Zn3Sb4O6F6 in I-43m, cubic, (1 0 0)-oriented surface, top layer a half layer of O2F2, then 2 Sb, from the bulk band edges; DFT (r2SCAN); ionization potential 7.24 eV
MnSn in P6/mmm, (10-10) surface, ending in half a plane of MnSn over Sn; DFT (r2SCAN); mean surface energy 0.98 J/m²; mean tensile surface stress averaged over directions 0.5 N/m
α-NbO2, V_O^{0} center, Wyckoff site 16f, x = 0.13, y = 0.01, z = 0.26, O-rich chemical potential; DFT (r2SCAN); defect formation energy 6.11 eV
Ti7MoN8 in Fm-3m, cubic, (1 1 1)-oriented surface, top layer a half layer of Ti, then 4 N; DFT (r2SCAN); work function 3.74 eV
ordered Cd0.25Zn0.75Te in P-43m, cubic, Al_Zn center, under the most favorable growth conditions for the defect; r²SCAN+rVV10 with HSE06 band edges; formation energy with Fermi level in mid gap 0.16 eV
LaCuSn in P63/mmc, hexagonal, (0001)-oriented surface, top layer CuSn, then La; DFT (r2SCAN); work function 4.77 eV
AgGaSeS in I212121, orthorhombic, V_Se center; hybrid DFT (HSE06); transition level above valence band (+2/0) 0.78 eV; transition level below conduction band (+2/0) 1.09 eV; transition level above valence band (0/-1) 1.51 eV; transition level below conduction band (0/-1) 0.35 eV; transition level above valence band (-1/-2) 1.82 eV; transition level below conduction band (-1/-2) 0.04 eV
K4(H6TeO6)(P4O12)·2H2O in C2/c, monoclinic, (1 1 -2)-oriented surface, top layer H (out of H2O3), then O (out of K2HO2), O, H, K2HO (out of K2HO2), KO2P, HO3 (out of H2O3) and P, from the bulk band edges; DFT (r2SCAN); electron affinity 2.20 eV
BeP2 in C2/c, monoclinic, O_P center, 8f (0.17, 0.06, 0.92), growth conditions giving the lowest defect formation energy; r²SCAN with HSE06 band edges (remark: further charges may be stable); formation energy with Fermi level at valence band top (charge +1) 4.17 eV; formation energy with Fermi level at valence band top (charge -1) 4.41 eV
AgPO3 in P21/c, monoclinic, (1 0 -1)-oriented surface, top layer O, then Ag, PO2, O and P, from the bulk band edges; hybrid DFT (HSE06); ionization potential 7.57 eV
Co2(SeO3)F2 in Pnma, orthorhombic, (0 1 1)-oriented surface, top layer O, then Se; r²SCAN+U; tensile surface stress averaged over directions 0.9 N/m
Zr2V2C3 in C2/m, monoclinic, (1 0 0)-oriented surface, top layer a half layer of C, then Zr; DFT (r2SCAN); work function 4.70 eV
ZnBeTe2 in I-42d, (110) surface, ending in Te over ZnBe, from the bulk band edges; r²SCAN+rVV10; electron affinity 3.11 eV
BaZnGaF7 in P21/c, Al on Zn's site, in the growth that favours it most; r²SCAN with HSE06 band edges; formation energy with Fermi level at valence band top (charge +1) -4.86 eV; formation energy with Fermi level at valence band top (charge 0) 1.16 eV; formation energy with Fermi level at valence band top (charge -1) 8.24 eV
delafossite CuGaO2 in R-3m, rhombohedral, Ni_Cu center, under the most favorable growth conditions for the defect; r²SCAN with HSE06 band edges; formation energy with Fermi level in mid gap 1.55 eV
B2AsP in P-4m2, As on P's site, in the growth that favours it most; r²SCAN with HSE06 band edges; formation energy with Fermi level at valence band top (charge 0) 0.03 eV
Ba2Cu2Cd2S5 in C2/m, Ba vacancy, in the growth that favours it most; r²SCAN with HSE06 band edges (remark: further charges may be stable); formation energy with Fermi level at valence band top (charge +2) 2.52 eV; formation energy with Fermi level at valence band top (charge -1) 2.16 eV; formation energy with Fermi level at valence band top (charge -2) 2.83 eV
Nd(IO3)3 in P21/c, self-trapped electron; DFT (r2SCAN); trapping energy 1.17 eV; level below conduction band 3.35 eV; distortion energy 2.18 eV; hopping barrier 0.74 eV
alpha-B2O3, (10-10)-oriented surface, top layer B, then O (out of BO2) and O, from the bulk band edges; DFT (r2SCAN); electron affinity 1.43 eV
Mn3P in I-4, tetragonal; DFT (r2SCAN); net moment 0.00 μB per atom
CdZn3Se4 in Amm2, Al on Zn's site, site 4e at 0.5 0.25 0.25; hybrid DFT (HSE06); transition level above valence band (+1/0) 2.01 eV; transition level below conduction band (+1/0) 0.02 eV
4H-SiC in P63mc, hexagonal, S_C–Si_C; hybrid DFT (HSE06); binding energy (positive if they attract) (S_C(+2) + Si_C(0) → S_C–Si_C(+2)) -0.01 eV; binding energy (positive if they attract) (S_C(+1) + Si_C(0) → S_C–Si_C(+1)) -0.03 eV; binding energy (positive if they attract) (S_C(0) + Si_C(0) → S_C–Si_C(0)) -0.02 eV
ordered Sr2.5Ca0.5AlO4F in Fmm2, orthorhombic, V_Al center, under the most favorable growth conditions for the defect; r²SCAN with HSE06 band edges; formation energy with Fermi level at valence band top (charge +3) 1.56 eV; formation energy with Fermi level at valence band top (charge +2) 2.06 eV; formation energy with Fermi level at valence band top (charge +1) 3.16 eV; formation energy with Fermi level at valence band top (charge 0) 4.32 eV; formation energy with Fermi level at valence band top (charge -1) 5.80 eV; formation energy with Fermi level at valence band top (charge -2) 7.74 eV
AgAsS in Pnma, (010) surface, ending in half a plane of AgAsS over AgAsS; DFT (r2SCAN); work function 4.90 eV
Sb3O4Cl in P2/c, (210) surface, ending in SbOCl over Sb; DFT (r2SCAN); outer atoms move out from slab middle (Sb) 0.15 Å; outer atoms move out from slab middle (Cl) 0.06 Å; outer atoms move out from slab middle (O) -0.09 Å
LiNbO3-type ZnTiO3 in R3c, rhombohedral, Al_Ti center; r²SCAN with HSE06 band edges (remark: further charges may be stable); unpaired electrons (charge +1) 0.00; unpaired electrons (charge 0) 1; unpaired electrons (charge -1) 0.00
ZrCuSiAs in P4/nmm, tetragonal, Sb in dilute solid solution; DFT (r2SCAN) (remark: it replaces Si); heat of solution at saturation 0.70 eV; change of volume 9.8 Å³ per solute atom
Ba3SnP3 in P21/c, monoclinic, (0 1 0)-oriented surface, top layer Ba, then P, from the bulk band edges; hybrid DFT (HSE06); ionization potential 2.69 eV
InAsSe3 in C2/m, Ni on As's site, in the growth that favours it most; r²SCAN+rVV10 with HSE06 band edges (remark: further charges may be stable); formation energy with Fermi level at valence band top (charge +3) 1.27 eV; formation energy with Fermi level at valence band top (charge +2) 1.37 eV; formation energy with Fermi level at valence band top (charge +1) 1.31 eV; formation energy with Fermi level at valence band top (charge 0) 1.38 eV; formation energy with Fermi level at valence band top (charge -1) 1.60 eV; formation energy with Fermi level at valence band top (charge -2) 2.92 eV
Fe5B2P in I4/mcm, tetragonal, (0 0 1)-oriented surface, top layer a half layer of P, then 2 Fe; DFT (r2SCAN); surface energy 1.78 J/m²
c-BN, S_N–Si_B; DFT (r2SCAN); lowest energy found relative to the nearest pair (charge +2, 2.99 Å apart) -1.53 eV
HfTeS in Aem2; r²SCAN+rVV10; exfoliation energy 16.3 meV/Å²; exfoliation energy 68 meV/atom; exfoliation energy from a better stacking 17.6 meV/Å²